DFT results

Crystal  Space group  System  Functional  Remark  DOS near EF (about ±0.4 eV) [states/eV per atom]
TiMo3S5Se3  Cm  In dopant on a Mo site (site 3 of 3), 1 in 6  r2SCAN+rVV10  -  0.307
CaAg2AlS4  I-42m  neutral Al vacancy, 32-atom cell  PBEsol  -  0.333
W2TiMoSe8  Pmm2  Te dopant on a Se site (next to 1 Ti and 2 W), 1 in 16  r2SCAN+rVV10  doubtful: the average over energy may be far from the value at the Fermi level itself, and can even change the other way  0.292
HfRuPdGa  I-4m2  neutral H interstitial, 32-atom cell  N12  -  0.350